formula & case & method & remark & result \\
\hline
gas-phase dissociative ionization e⁻ + SnF4(PMe3) → SnF4 + PMe3⁺ + 2 e⁻ & - & r2SCAN-D4//ωB97X-D3(BJ) & not checked against measurements & 0 K thermochemical threshold energy 9.03 eV \\
α-cristobalite SiO2(101) with 4.9 single silanols per nm² & Zn atom (bonded to 2 Cl, and to 2 O of the surface) of intact adsorbed ZnCl2, coverage 0.61 per nm² & r2SCAN ΔSCF on r2SCAN+rVV10 geometries & its lab check passed, but had no case like this; its calibration, in a metal, may not carry over & BE(Zn 2p3/2) relative to E$_{vac}$ of the surface prior to adsorption (single-line experimental calibration) 1028.31 eV \\